DFT results

| Crystal | Space group | System | Functional | Remark | Result |
|---|---|---|---|---|---|
| NbW₃ | Immm | - | HISS | - | volume per atom 16 A^3/atom |
| ZrRhAg₂ | I4/mmm | - | GGA-PBEsol | - | K0 163 GPa |
| ordered SnSe₁.₅S₀.₅ | C2 | - | GGA-PBEsol | - | K0 13 GPa |
| PbZn3Se3Te | R3m | on the lattice of CdZn3Se3Te | PET-OMAD-S (machine-learned potential) | without LO-TO splitting | highest optical phonon frequency at Γ 247 cm⁻¹ |